fluorite HfO2
functional: G0W0 from r2SCAN (with r2SCAN's spin-orbit coupling added)
calculated least direct gap by G0W0 with spin-orbit coupling: 5.82 eV
calculated excess of the least direct gap over the band gap by G0W0 with spin-orbit coupling: 0.00 eV

SnBe2SiP4 [P-4m2, no. 115]
functional: DFT (r2SCAN)
volume: 18.3 Å³/atom

Y3InRh4O12 [R3]
functional: DFT (r2SCAN)
formation energy: -2.11 eV/atom

Sr8Ga2O [C2/m]
functional: r2SCAN+rVV10
remark: the magnetic order is undecided
largest atomic moment: 0.06 μB
magnetisation: 0.00 T
size of the spin polarisation at Fermi level: 2 %

HgMg2BiNa7TeO12 [P2, no. 3]
functional: DFT (r2SCAN)
bulk modulus: 88 GPa

Ba3Ge [Cmcm], (041) surface
functional: r2SCAN+rVV10
work function: 2.34 eV

FeMo2O4 [I41/amd]
functional: r2SCAN+U
density: 6.07 g/cm³
energy above competing phases: -12 meV/atom

ordered W0.5Mo0.5O3 [Fm-3m, no. 225]
functional: r2SCAN+U
net magnetic moment: 0.00 μB/atom